{"formula": "BaSr7MnTi7O24", "sg": "R3m, No. 160", "xc": "r2SCAN+U", "electrons per atom (filled shells, Ba 5p)": 5.9, "band centre from the valence band top (filled shells, Ba 5p) [eV]": -10.14, "electrons per atom (filled shells, Mn 3d)": 4.8, "band centre from the valence band top (filled shells, Mn 3d) [eV]": -4.12, "electrons per atom (filled shells, Ti 3d)": 1.9, "band centre from the valence band top (filled shells, Ti 3d) [eV]": -3.36}
{"formula": "WIrP", "sg": "Pnma", "xc": "DFT (r2SCAN)", "electrons per atom (filled shells, W 5d)": 5.2, "band centre from the Fermi level (filled shells, W 5d) [eV]": -3.30, "electrons per atom (filled shells, Ir 5d)": 7.8, "band centre from the Fermi level (filled shells, Ir 5d) [eV]": -4.56, "electrons per atom (filled shells, P 3p)": 3.4, "band centre from the Fermi level (filled shells, P 3p) [eV]": -6.65}
{"formula": "CrRh5As", "sg": "P4/mmm, No. 123", "xc": "DFT (r2SCAN)", "electrons per atom (filled shells, Cr 3d)": 4.8, "band centre from the Fermi level (filled shells, Cr 3d) [eV]": -2.33, "electrons per atom (filled shells, Rh 4d)": 8.2, "band centre from the Fermi level (filled shells, Rh 4d) [eV]": -2.82, "electrons per atom (filled shells, As 4s)": 1.5, "band centre from the Fermi level (filled shells, As 4s) [eV]": -12.63}
{"formula": "V2WOs", "sg": "Fm-3m, No. 225", "xc": "DFT (r2SCAN)", "electrons per atom (filled shells, V 3d)": 3.9, "band centre from the Fermi level (filled shells, V 3d) [eV]": -2.53, "electrons per atom (filled shells, W 5d)": 5.1, "band centre from the Fermi level (filled shells, W 5d) [eV]": -2.71, "electrons per atom (filled shells, Os 5d)": 6.9, "band centre from the Fermi level (filled shells, Os 5d) [eV]": -3.62}